{"compound": "hexagonal rubidium chloride RbCl3", "space_group": "P6_222, no. 180", "method": "r2SCAN", "volume [Å³ per atom]": 31.6}
{"compound": "rhombohedral silver iridium fluoride AgIrF6", "space_group": "R-3, no. 148", "method": "r2SCAN", "volume [Å³ per atom]": 14.3}
{"compound": "La3GdO6", "space_group": "P3m1", "method": "r2SCAN", "volume [Å³ per atom]": 15.9}
{"compound": "tetragonal tin technetium oxide Sn2TcO6", "space_group": "P4_2/mnm, no. 136", "method": "r2SCAN", "volume [Å³ per atom]": 11.8}